Relaxed structures from a DFT study of an N vacancy near the interface of Si3N4 on the polar faces of Al0.25Ga0.75N

They can include metastable forms and reference structures, such as a clean host or a free molecule. Learned potentials proposed many of the starting structures, and made any amorphous part.

A periodic cell (Al20Ga55H21N145Si50, charge +2, net moment 1 μB), relaxed in r2SCAN:
291
Lattice="11.4786 0 0 -0.4415 11.4701 0 -0.3003 -0.2072 23.7841" pbc="T T T"
H 7.223 10.332 0.04
N 10.217 1.18 0.508
N 0.009 6.591 0.562
N 9.149 4.389 0.67
N 6.992 1.973 0.789
N 6.088 5.04 0.78
N 2.124 8.88 0.844
N 10.567 9.663 0.828
N 4.332 11.067 0.819
N 3.824 2.701 0.879
N 0.734 3.49 0.874
N 3.091 5.79 0.94
N 8.3 7.364 0.927
N 5.24 8.036 0.911
N 1.648 0.399 0.955
N 7.472 10.417 1.016
Ga 8.745 2.483 1.25
Ga 10.132 7.847 1.344
Al 9.257 10.953 1.323
Al 0.412 1.65 1.389
Ga 5.691 3.188 1.401
Ga 10.927 4.843 1.413
Ga 1.777 7.028 1.371
Al 0.842 10.173 1.419
Ga 6.557 0.281 1.464
Ga 3.365 0.879 1.464
Ga 2.567 4.088 1.474
Ga 7.833 5.569 1.453
Al 4.751 6.266 1.457
Ga 6.985 8.626 1.545
Ga 3.899 9.315 1.505
N 9.23 10.933 3.238
N 0.364 1.744 3.292
N 8.792 2.513 3.257
N 10.957 4.836 3.321
N 10.101 7.838 3.298
N 0.864 10.071 3.328
N 6.535 0.209 3.398
N 3.494 0.951 3.403
N 5.665 3.324 3.36
N 2.572 4.055 3.416
N 7.825 5.545 3.372
N 4.819 6.328 3.375
N 1.73 7.106 3.369
N 3.896 9.317 3.427
N 6.947 8.611 3.454
Ga 1.688 0.438 3.926
Ga 10.098 1.24 3.942
Ga 7.001 2.023 3.936
Al 3.038 5.828 3.924
Ga 10.55 9.645 3.925
Ga 3.905 2.757 3.986
Ga 0.802 3.514 3.97
Ga 9.197 4.284 3.956
Al 6.087 5.059 3.971
Ga -0.036 6.602 3.987
Ga 8.331 7.339 3.973
Al 5.217 8.077 4.011
Al 2.136 8.849 3.993
Ga 7.462 10.43 3.969
Ga 4.347 11.14 4.036
N 3.001 5.849 5.849
N 1.699 0.469 5.896
N 10.102 1.24 5.895
N 6.992 1.974 5.906
N 3.9 2.763 5.932
N 0.777 3.552 5.926
N 9.251 4.309 5.906
N 6.111 5.054 5.859
N -0.032 6.56 5.942
N 8.337 7.364 5.91
N 5.197 8.136 5.893
N 2.166 8.854 5.897
N 10.541 9.656 5.877
N 7.43 10.463 5.922
N 4.373 11.137 5.989
Al 6.555 0.227 6.508
Ga 3.458 0.978 6.546
Ga 0.391 1.748 6.549
Ga 8.767 2.511 6.505
Ga 5.672 3.275 6.526
Ga 2.57 4.06 6.514
Al 10.981 4.804 6.517
Ga 7.876 5.565 6.494
Ga 4.776 6.326 6.501
Al 1.719 7.095 6.477
Ga 10.113 7.879 6.512
Ga 6.985 8.649 6.483
Al 3.897 9.373 6.504
Ga 0.835 10.154 6.528
Ga 9.223 10.929 6.521
N 6.548 0.241 8.417
N 10.987 4.793 8.419
N 7.832 5.573 8.441
N 1.721 7.095 8.37
N 6.96 8.642 8.437
N 3.93 9.346 8.401
N 3.434 1.028 8.52
N 0.433 1.721 8.528
N 8.765 2.522 8.452
N 5.636 3.314 8.492
N 2.615 4.025 8.484
N 4.832 6.334 8.465
N 10.104 7.924 8.46
N 0.854 10.214 8.505
N 9.234 10.942 8.475
Ga 9.197 4.325 9.03
Al 6.109 5.062 9.043
Ga -0.053 6.606 8.992
Ga 8.322 7.375 9
Al 5.235 8.105 8.981
Ga 2.148 8.865 9.049
Ga 7.451 10.435 9.017
Ga 4.322 11.16 9.005
Al 1.732 0.476 9.14
Ga 10.103 1.265 9.087
Ga 6.987 2.03 9.061
Al 3.906 2.785 9.086
Ga 0.848 3.536 9.126
Ga 3.033 5.829 9.068
Ga 10.568 9.703 9.145
N 6.124 5.06 10.95
N -0.057 6.643 10.916
N 8.34 7.413 10.939
N 5.238 8.124 10.881
N 10.098 1.34 11.039
N 7.038 2.022 11.037
N 3.915 2.803 11.006
N 9.175 4.333 10.97
N 2.987 5.869 11.029
N 2.175 8.807 11.011
N 7.474 10.451 10.982
N 4.289 11.083 10.966
N 1.731 0.484 11.092
N 0.829 3.524 11.146
N 10.578 9.766 11.167
Ga 6.997 8.657 11.449
Ga 6.504 0.207 11.489
Ga 10.952 4.875 11.523
Al 3.919 9.301 11.474
Ga 3.532 1.003 11.619
Al 0.379 1.733 11.645
Al 8.784 2.591 11.578
Ga 5.688 3.289 11.619
Ga 7.859 5.653 11.579
Ga 4.795 6.336 11.551
Al 1.636 7.068 11.572
Ga 10.106 7.927 11.591
Ga 9.19 11.06 11.683
Ga 2.611 4.097 11.783
Ga 0.951 10.129 11.784
H 0.291 1.461 13.228
H 4.132 1.2 13.279
N 6.3 -0.02 13.351
N 8.86 2.914 13.405
N 1.317 7.105 13.433
N 4.014 8.817 13.399
N 10.721 5.19 13.455
N 8.026 5.858 13.528
N 5.049 6.291 13.494
N 9.98 7.859 13.502
N 7 8.651 13.505
N 9.061 -0.085 13.692
N 5.619 3.267 13.687
N 2.982 4.34 13.664
N 1.58 9.805 13.684
H 4.085 9.777 13.77
H 6.589 3.491 13.932
H -0.089 4.518 13.868
Si 9.066 4.567 13.945
Si 8.406 7.485 14.048
Si 7.092 10.502 14.034
Si -0.26 6.822 14.107
Si 5.387 7.853 14.059
Si 2.343 8.281 14.085
Si 4.583 4.761 14.189
Si 5.637 1.328 14.277
H 0.465 2.598 14.263
H 9.386 10.957 14.258
Si 8.785 1.624 14.557
N 0.558 3.329 14.982
Si 0.996 10.542 15.037
Si 2.161 3.92 15.119
N 7.193 1.572 15.262
N 1.703 0.713 15.444
N 10.792 10.595 15.52
N 9.171 4.278 15.601
N 2.942 7.733 15.647
N 4.863 0.535 15.726
N 10.115 1.738 15.724
N 8.379 7.901 15.747
N 6.99 10.438 15.743
N 3.351 2.824 15.788
N 5.484 8.26 15.772
N 4.592 5.075 15.93
N -0.437 6.786 15.863
Si 10.593 3.388 15.985
Si -0.035 0.742 16.14
Si 3.219 1.197 16.177
H 9.073 5.067 16.23
N 1.865 5.276 16.198
Si 7.048 8.832 16.341
Si 6.619 0.386 16.378
Si 3.292 6.173 16.445
Si 3.999 8.772 16.506
N 1.575 9.897 16.587
Si 9.78 7.608 16.758
Si 4.388 3.599 16.909
Si 0.427 5.714 17.026
Si -0.117 10.125 17.13
H 6.531 2.749 17.19
N 11.017 4.169 17.432
N 5.618 2.57 17.609
H 6.707 6.154 17.669
N 2.81 1.259 17.831
N 10.439 8.898 17.774
N 0.038 0.269 17.852
N 9.316 6.447 17.927
N 7.152 8.995 18.008
N 7.125 0.425 18.058
N 3.725 6.611 18.098
H 2.413 0.419 18.226
N 3.325 3.985 18.191
N 0.537 6.673 18.489
H 8.73 1.952 18.604
Si 7.825 6.021 18.626
Si 3.663 8.213 18.733
Si 9.956 3.835 18.843
Si 7.528 10.536 18.768
N 9.672 2.143 18.939
Si 2.629 2.6 18.875
Si 5.943 1.382 18.99
N 8.223 4.412 19.111
Si 3.783 5.255 19.238
Si 10.484 6.448 19.224
Si 10.511 0.68 19.279
N 9.14 10.683 19.336
Si 6.575 8.325 19.512
N 2.209 8.572 19.546
Si 10.202 9.259 19.483
N 5.033 0.032 19.738
N 1.174 2.846 19.812
N 4.906 8.456 19.814
N 10.777 4.884 19.919
Si 1.499 7.033 19.947
N 5.299 4.728 19.974
N 3.719 2.273 20.133
N 7.398 6.946 20.069
N 2.326 5.523 20.176
N 9.864 7.745 20.151
N 6.804 9.935 20.201
N 6.419 2.416 20.3
Si 7.025 4.034 20.267
N 2.167 0.223 20.4
Si 0.922 4.452 20.483
N 0.043 9.786 20.502
Si 1.786 9.964 20.564
Si 3.785 0.669 20.719
Si 4.963 10.016 20.655
Si 4.901 3.224 20.753
Si 1.146 1.493 20.974
H -0.333 10.618 20.984
N 11.024 0.855 21.052
Si 8.663 7.378 21.323
H 0.164 8.153 21.433
N 0.634 7.248 21.494
N 3.28 9.998 21.55
Si 7.369 10.146 21.827
N 8.42 0.309 22.05
N 7.293 4.344 21.996
N 0.639 4.738 22.191
N 9.476 6.006 22.215
N 8.233 8.748 22.197
N 5.638 10.257 22.282
H 7.61 0.843 22.386
N 4.121 0.96 22.38
Si 9.839 1.231 22.414
N 1.665 2.26 22.433
N 10.066 2.984 22.395
N 4.518 3.625 22.357
H 5.412 6.141 22.363
Si -0.247 6.163 22.552
Si 8.907 4.371 22.678
Si 5.738 4.774 22.82
Si 3.409 2.401 22.95
Si 0.328 3.279 22.945
Si 4.133 10.867 22.876
H 1.899 8.649 23.608
H 10.215 9.432 23.587
H 7.951 7.306 23.699
H 4.963 7.872 23.674

A periodic cell (Al20Ga55H21N145Si50, charge +1), relaxed in r2SCAN:
291
Lattice="11.4786 0 0 -0.4415 11.4701 0 -0.3003 -0.2072 23.7841" pbc="T T T"
H 7.232 10.335 0.031
N 10.22 1.176 0.507
N 0.002 6.579 0.573
N 9.147 4.384 0.67
N 6.994 1.971 0.786
N 6.087 5.038 0.772
N 2.123 8.875 0.838
N 10.569 9.657 0.823
N 4.34 11.067 0.814
N 3.824 2.7 0.874
N 0.733 3.482 0.875
N 3.09 5.787 0.936
N 8.299 7.361 0.921
N 5.24 8.033 0.902
N 1.651 0.394 0.95
N 7.475 10.415 1.009
Ga 8.748 2.479 1.245
Ga 10.13 7.842 1.344
Al 9.259 10.949 1.318
Al 0.414 1.644 1.387
Ga 5.692 3.187 1.392
Ga 10.924 4.834 1.415
Ga 7.831 5.565 1.447
Al 4.751 6.263 1.449
Ga 1.774 7.023 1.367
Al 0.843 10.168 1.413
Ga 6.561 0.278 1.46
Ga 3.368 0.876 1.456
Ga 2.566 4.084 1.469
Ga 6.986 8.625 1.536
Ga 3.9 9.314 1.495
N 9.233 10.93 3.233
N 0.367 1.74 3.289
N 8.795 2.51 3.253
N 10.958 4.832 3.321
N 10.102 7.836 3.296
N 0.865 10.068 3.322
N 6.537 0.207 3.393
N 3.496 0.948 3.394
N 5.666 3.321 3.352
N 2.573 4.053 3.411
N 7.826 5.543 3.366
N 4.82 6.327 3.366
N 1.731 7.104 3.364
N 6.948 8.61 3.444
N 3.897 9.315 3.417
Ga 1.691 0.434 3.925
Ga 10.1 1.237 3.94
Ga 7.003 2.021 3.932
Al 3.039 5.826 3.92
Ga 10.552 9.643 3.924
Ga 3.907 2.753 3.981
Ga 0.804 3.509 3.969
Ga 9.197 4.281 3.954
Al 6.088 5.057 3.966
Ga -0.035 6.599 3.985
Ga 8.331 7.338 3.969
Al 5.218 8.075 4.004
Al 2.138 8.847 3.988
Ga 7.465 10.428 3.965
Ga 4.349 11.138 4.03
N 3.002 5.849 5.842
N 1.701 0.467 5.893
N 10.105 1.239 5.89
N 6.994 1.973 5.899
N 3.902 2.76 5.923
N 0.778 3.549 5.921
N 9.253 4.308 5.899
N 6.113 5.053 5.851
N -0.029 6.56 5.937
N 8.339 7.363 5.903
N 5.198 8.136 5.882
N 2.169 8.854 5.889
N 10.545 9.657 5.872
N 7.433 10.462 5.915
N 4.375 11.136 5.979
Al 6.556 0.225 6.507
Ga 3.461 0.976 6.547
Ga 8.769 2.51 6.504
Ga 5.673 3.273 6.522
Ga 2.573 4.058 6.51
Al 10.982 4.804 6.515
Ga 7.878 5.565 6.491
Ga 4.779 6.327 6.498
Al 1.723 7.098 6.476
Ga 10.115 7.88 6.511
Ga 6.986 8.649 6.481
Al 3.9 9.372 6.502
Ga 0.839 10.153 6.533
Ga 9.226 10.928 6.522
Ga 0.393 1.746 6.552
N 6.549 0.24 8.409
N 8.769 2.523 8.445
N 10.989 4.795 8.412
N 7.836 5.573 8.431
N 1.727 7.102 8.365
N 6.962 8.643 8.427
N 3.934 9.345 8.392
N 3.436 1.025 8.513
N 0.433 1.721 8.527
N 5.637 3.313 8.482
N 2.617 4.023 8.473
N 4.836 6.335 8.455
N 10.108 7.928 8.452
N 0.86 10.214 8.507
N 9.238 10.943 8.471
Ga 9.199 4.326 9.033
Al 6.114 5.061 9.039
Ga -0.049 6.609 8.988
Ga 8.325 7.377 8.998
Al 5.238 8.108 8.986
Ga 7.452 10.435 9.02
Ga 4.323 11.156 9.017
Al 1.735 0.478 9.15
Ga 10.103 1.265 9.094
Ga 6.99 2.028 9.057
Al 3.907 2.782 9.085
Ga 0.851 3.539 9.126
Ga 3.037 5.828 9.062
Ga 2.16 8.869 9.062
Ga 10.572 9.707 9.153
N 6.132 5.053 10.936
N -0.049 6.648 10.905
N 8.348 7.416 10.925
N 5.244 8.123 10.874
N 10.093 1.344 11.043
N 7.042 2.024 11.023
N 3.913 2.801 10.993
N 9.179 4.336 10.968
N 2.987 5.868 11.009
N 2.191 8.816 11.025
N 7.476 10.455 10.973
N 4.29 11.08 10.965
N 1.726 0.49 11.092
N 0.831 3.531 11.134
N 10.582 9.773 11.169
Ga 6.503 0.21 11.488
Ga 10.956 4.883 11.523
Ga 4.795 6.333 11.546
Ga 7.003 8.656 11.466
Al 3.944 9.299 11.518
Al 0.377 1.744 11.648
Al 8.78 2.598 11.587
Ga 5.685 3.283 11.602
Ga 7.859 5.663 11.583
Al 1.645 7.069 11.563
Ga 10.112 7.928 11.59
Ga 3.529 1.002 11.658
Ga 9.182 11.062 11.699
Ga 2.618 4.098 11.781
Ga 0.96 10.139 11.795
H 0.26 1.526 13.227
N 6.305 0.005 13.344
H 4.021 1.166 13.254
N 8.832 2.928 13.417
N 10.727 5.202 13.448
N 5.044 6.241 13.447
N 1.337 7.114 13.414
N 4.048 8.768 13.431
N 8.04 5.884 13.519
N 10.009 7.867 13.492
N 7.04 8.662 13.466
N 9.043 -0.087 13.716
N 5.628 3.215 13.677
N 2.994 4.335 13.655
N 1.597 9.826 13.716
H 6.602 3.451 13.9
H -0.083 4.533 13.868
Si 9.064 4.589 13.947
H 4.132 9.697 13.871
Si 7.063 10.464 14.035
Si -0.237 6.834 14.104
Si 8.427 7.521 14.055
Si 2.368 8.293 14.06
Si 4.602 4.738 14.176
Si 5.431 7.754 14.152
Si 5.678 1.342 14.3
H 0.509 2.68 14.28
H 9.372 10.954 14.274
Si 8.787 1.625 14.568
N 0.578 3.415 14.997
Si 0.987 10.624 15.029
Si 2.19 3.99 15.138
N 7.205 1.54 15.297
N 1.68 0.803 15.368
N 10.795 10.657 15.516
N 9.182 4.322 15.607
N 4.84 0.589 15.704
N 10.135 1.793 15.706
N 2.881 7.801 15.671
N 8.456 7.95 15.737
N 6.871 10.34 15.727
N 3.353 2.869 15.795
N 5.63 7.852 15.78
N 4.649 5.06 15.915
N -0.384 6.805 15.868
Si 10.609 3.442 15.982
Si 0.001 0.82 16.109
Si 3.19 1.246 16.133
H 9.085 5.122 16.221
N 1.976 5.356 16.217
Si 6.958 8.688 16.318
Si 6.587 0.307 16.359
Si 3.464 6.265 16.432
N 1.455 9.917 16.621
Si 9.806 7.623 16.746
Si 2.78 8.976 16.849
Si 4.401 3.615 16.914
Si 0.507 5.749 17.023
H 6.492 2.643 17.075
Si -0.208 10.186 17.125
N 11.056 4.2 17.434
N 5.629 2.591 17.619
H 6.727 6.155 17.657
N 0.015 0.318 17.837
N 2.791 1.268 17.804
N 10.436 8.919 17.789
N 9.338 6.458 17.921
N 7.114 0.399 18.035
N 7.176 8.969 17.99
N 3.79 6.615 18.129
H 2.357 0.439 18.181
N 3.339 3.986 18.202
N 0.57 6.701 18.505
H 8.726 1.994 18.602
Si 7.842 6.036 18.615
Si 7.536 10.513 18.729
Si 9.972 3.862 18.832
Si 3.643 8.187 18.782
N 9.668 2.173 18.941
Si 2.634 2.599 18.863
Si 5.959 1.386 18.966
N 8.24 4.432 19.118
Si 3.79 5.254 19.241
Si 10.503 6.462 19.209
Si 10.498 0.704 19.267
N 9.144 10.697 19.332
Si 6.583 8.33 19.482
Si 10.205 9.269 19.498
N 5.038 0.043 19.733
N 2.213 8.529 19.675
N 1.175 2.841 19.808
N 4.916 8.497 19.79
N 10.796 4.901 19.918
N 5.306 4.725 19.986
Si 1.493 7.01 20.011
N 3.711 2.272 20.136
N 7.4 6.952 20.067
N 2.333 5.508 20.2
N 9.877 7.745 20.154
N 6.819 9.94 20.185
N 6.426 2.414 20.29
Si 7.027 4.04 20.253
N 2.169 0.213 20.405
Si 0.926 4.441 20.487
N 0.035 9.789 20.544
Si 1.782 9.957 20.617
Si 4.988 10.038 20.641
Si 3.787 0.668 20.715
Si 4.907 3.214 20.747
N 11.024 0.866 21.046
Si 1.15 1.492 20.966
H -0.338 10.639 20.995
Si 8.663 7.378 21.312
N 0.621 7.237 21.542
H 0.16 8.147 21.47
N 3.293 10.01 21.568
Si 7.384 10.147 21.808
N 8.429 0.31 22.046
N 7.291 4.336 21.993
N 0.632 4.729 22.198
N 9.465 6 22.22
N 8.246 8.75 22.194
N 5.656 10.27 22.273
H 7.616 0.84 22.377
N 4.13 0.966 22.378
Si 9.843 1.231 22.405
N 1.665 2.255 22.431
N 10.063 2.982 22.398
N 4.521 3.622 22.353
H 5.414 6.143 22.362
Si -0.265 6.147 22.565
Si 8.901 4.366 22.675
Si 5.739 4.772 22.808
Si 3.411 2.402 22.942
Si 0.326 3.27 22.945
Si 4.151 10.874 22.87
H 1.896 8.641 23.602
H 10.211 9.423 23.583
H 7.957 7.303 23.694
H 4.964 7.869 23.665

A periodic cell (Al20Ga55H21N145Si50, charge -2, net moment 1 μB), relaxed in r2SCAN:
291
Lattice="11.4786 0 0 -0.4415 11.4701 0 -0.3003 -0.2072 23.7841" pbc="T T T"
H 7.229 10.335 0.024
N 10.208 1.169 0.496
N -0.006 6.587 0.551
N 9.131 4.385 0.653
N 6.976 1.971 0.779
N 6.076 5.035 0.759
N 2.111 8.876 0.833
N 10.555 9.66 0.819
N 4.324 11.058 0.813
N 3.801 2.699 0.868
N 0.714 3.481 0.866
N 3.08 5.786 0.931
N 8.286 7.365 0.912
N 5.227 8.029 0.897
N 1.638 0.393 0.957
N 7.461 10.414 1.004
Ga 8.736 2.472 1.242
Ga 10.121 7.84 1.335
Al 9.245 10.955 1.314
Al 0.395 1.643 1.377
Ga 5.674 3.184 1.386
Ga 10.907 4.84 1.403
Ga 7.822 5.566 1.437
Al 4.742 6.258 1.442
Ga 1.76 7.023 1.357
Al 0.829 10.167 1.413
Ga 6.545 0.278 1.452
Ga 3.358 0.873 1.455
Ga 2.546 4.083 1.462
Ga 6.973 8.626 1.532
Ga 3.887 9.31 1.497
N 9.223 10.93 3.229
N 0.357 1.74 3.284
N 8.78 2.514 3.255
N 5.654 3.324 3.348
N 10.949 4.835 3.313
N 10.093 7.837 3.29
N 0.857 10.064 3.321
N 6.527 0.208 3.388
N 3.49 0.948 3.394
N 2.563 4.055 3.406
N 7.814 5.548 3.359
N 4.811 6.327 3.362
N 1.726 7.105 3.358
N 6.936 8.612 3.441
N 3.889 9.313 3.419
Ga 1.682 0.435 3.923
Ga 10.087 1.239 3.938
Ga 6.993 2.021 3.937
Al 3.031 5.826 3.919
Ga 10.54 9.643 3.926
Ga 3.897 2.755 3.982
Ga 0.792 3.511 3.966
Ga 9.188 4.284 3.954
Al 6.08 5.057 3.965
Ga -0.043 6.601 3.981
Ga 8.323 7.341 3.969
Al 5.21 8.075 4.008
Al 2.131 8.846 3.99
Ga 7.456 10.431 3.969
Ga 4.344 11.139 4.035
N 6.108 5.054 5.849
N 3 5.851 5.84
N 1.701 0.466 5.889
N 10.1 1.234 5.89
N 6.986 1.97 5.907
N 3.899 2.763 5.925
N 0.777 3.552 5.918
N 9.252 4.314 5.903
N -0.027 6.564 5.933
N 8.335 7.368 5.903
N 5.195 8.138 5.884
N 2.169 8.856 5.888
N 10.539 9.657 5.874
N 7.426 10.465 5.918
N 4.376 11.136 5.984
Al 6.555 0.225 6.528
Ga 0.39 1.746 6.55
Ga 8.766 2.51 6.506
Ga 5.671 3.275 6.534
Ga 2.571 4.06 6.519
Al 10.985 4.81 6.515
Ga 7.873 5.57 6.496
Ga 4.776 6.328 6.508
Al 1.723 7.101 6.481
Ga 10.113 7.881 6.521
Ga 6.983 8.654 6.496
Al 3.898 9.375 6.513
Ga 0.834 10.153 6.539
Ga 9.217 10.924 6.538
Ga 3.46 0.976 6.556
N 6.555 0.242 8.43
N 8.773 2.526 8.445
N 11.003 4.806 8.406
N 7.831 5.578 8.432
N 1.735 7.108 8.365
N 6.961 8.649 8.436
N 3.937 9.352 8.397
N 3.437 1.029 8.515
N 0.435 1.723 8.514
N 5.64 3.316 8.492
N 2.625 4.028 8.48
N 4.838 6.338 8.462
N 10.111 7.93 8.459
N 0.858 10.212 8.502
N 9.228 10.933 8.486
Ga 9.21 4.338 9.018
Ga -0.037 6.62 9.004
Ga 8.325 7.384 9.017
Al 5.241 8.113 9.006
Ga 4.326 11.164 9.047
Ga 10.108 1.256 9.092
Ga 6.998 2.032 9.079
Al 3.912 2.782 9.104
Ga 0.856 3.537 9.129
Al 6.115 5.066 9.055
Ga 3.038 5.836 9.084
Ga 2.162 8.876 9.08
Ga 7.446 10.429 9.081
Al 1.732 0.475 9.152
Ga 10.576 9.709 9.183
N 9.211 4.353 10.937
N -0.02 6.667 10.917
N 8.355 7.414 10.927
N 5.243 8.123 10.877
N 10.103 1.327 11.025
N 7.07 2.041 11.047
N 3.928 2.804 11.001
N 6.138 5.057 10.951
N 2.991 5.878 11.028
N 2.198 8.829 11.029
N 7.461 10.445 11.042
N 4.293 11.094 10.982
N 1.707 0.483 11.057
N 0.843 3.528 11.129
N 10.589 9.776 11.195
Ga 6.496 0.22 11.55
Ga 10.986 4.897 11.519
Al 3.949 9.308 11.527
Al 0.384 1.733 11.642
Al 8.832 2.613 11.554
Ga 5.692 3.285 11.615
Ga 7.88 5.654 11.589
Ga 4.805 6.344 11.575
Al 1.666 7.1 11.614
Ga 10.111 7.932 11.605
Ga 6.996 8.631 11.574
Ga 3.485 0.998 11.709
Ga 9.181 11.057 11.738
Ga 2.629 4.098 11.786
Ga 0.979 10.153 11.855
H 0.288 1.521 13.216
H 3.644 1.146 13.261
N 9.087 2.975 13.343
N 6.215 0.187 13.389
N 10.821 5.245 13.443
N 4.092 8.811 13.419
N 8.089 5.774 13.513
N 5.019 6.241 13.48
N 1.365 7.183 13.464
N 9.979 7.839 13.497
N 6.987 8.319 13.462
N 5.644 3.288 13.749
N 2.986 4.348 13.656
N 1.661 9.875 13.724
N 9.171 0.055 13.752
H 4.212 9.763 13.8
H 6.605 3.613 13.92
H 0.011 4.571 13.863
Si 9.204 4.589 13.924
Si 8.384 7.437 14.02
Si -0.214 6.878 14.115
Si 5.452 7.775 14.1
Si 4.567 4.779 14.213
Si 2.415 8.348 14.155
H 0.551 2.652 14.307
H 9.439 10.994 14.312
Si 5.813 1.538 14.436
Si 7.101 11.314 14.405
Si 9.021 1.771 14.543
N 0.599 3.442 14.962
N 7.433 1.509 15.11
Si 2.188 4.01 15.134
Si 1.108 10.589 15.132
N 1.662 0.834 15.357
N 10.86 10.589 15.541
N 9.255 4.274 15.581
N 4.813 0.729 15.673
N 3.042 7.816 15.678
N 8.429 7.874 15.726
N 6.823 10.361 15.738
N 10.247 1.795 15.769
N 3.339 2.908 15.806
N 5.533 8.05 15.814
N 4.616 5.097 15.946
N -0.405 6.803 15.87
Si 10.696 3.436 16.009
Si 3.131 1.286 16.119
Si 0.039 0.722 16.155
H 9.077 5.043 16.215
N 1.929 5.365 16.209
Si 7.037 8.728 16.26
Si 3.374 6.283 16.449
Si 4.094 8.983 16.563
N 1.628 9.891 16.626
Si 5.415 11.065 16.579
Si 9.802 7.621 16.747
Si 4.393 3.638 16.931
H 6.37 2.386 16.957
Si 0.486 5.772 17.027
Si 0.013 10.065 17.125
N 11.079 4.212 17.456
N 5.62 2.601 17.616
H 6.719 6.125 17.65
N 2.79 1.268 17.804
N 10.451 8.898 17.77
N 0.062 0.252 17.87
N 9.329 6.445 17.92
N 6.893 0.26 17.984
N 7.136 8.94 17.964
H 2.343 0.418 18.117
N 3.733 6.582 18.143
N 3.327 3.971 18.224
H 8.763 1.99 18.449
N 0.55 6.683 18.515
Si 7.835 6.019 18.608
Si 3.658 8.224 18.665
Si 7.459 10.502 18.7
Si 9.971 3.849 18.83
Si 5.901 1.353 18.943
N 9.664 2.153 18.895
Si 2.618 2.585 18.867
N 8.231 4.413 19.109
Si 10.491 0.667 19.211
Si 3.766 5.255 19.247
Si 10.488 6.462 19.218
N 9.08 10.693 19.286
Si 10.168 9.271 19.441
Si 6.535 8.3 19.475
N 2.211 8.559 19.576
N 4.984 0.015 19.764
N 1.159 2.848 19.81
N 4.876 8.424 19.832
N 10.771 4.893 19.929
N 5.292 4.704 19.99
Si 1.513 7.037 19.96
N 7.382 6.932 20.053
N 9.845 7.754 20.142
N 3.681 2.257 20.155
Si 7.006 4.01 20.227
N 2.319 5.514 20.212
N 6.779 9.908 20.173
N 6.4 2.383 20.27
N 2.136 0.208 20.411
Si 0.915 4.453 20.482
N 0.006 9.783 20.489
Si 1.758 9.943 20.553
Si 4.935 9.984 20.641
Si 3.747 0.652 20.73
Si 4.892 3.192 20.741
Si 1.114 1.484 20.948
N 10.989 0.857 21.012
H -0.361 10.62 20.963
Si 8.637 7.376 21.294
H 0.136 8.145 21.424
N 0.612 7.244 21.5
N 3.244 9.979 21.574
Si 7.344 10.13 21.789
N 8.404 0.288 22.044
N 7.279 4.314 21.974
N 0.615 4.727 22.197
N 9.45 6.001 22.207
N 8.206 8.735 22.192
H 5.402 6.125 22.347
N 5.621 10.244 22.272
H 7.596 0.826 22.373
N 4.093 0.944 22.392
Si 9.835 1.209 22.381
N 1.636 2.246 22.423
N 10.043 2.972 22.386
N 4.511 3.6 22.352
Si -0.273 6.157 22.538
Si 8.888 4.361 22.655
Si 5.729 4.755 22.791
Si 3.383 2.39 22.935
Si 0.3 3.263 22.933
Si 4.114 10.847 22.863
H 1.887 8.653 23.596
H 10.205 9.433 23.578
H 7.943 7.317 23.684
H 4.95 7.874 23.66
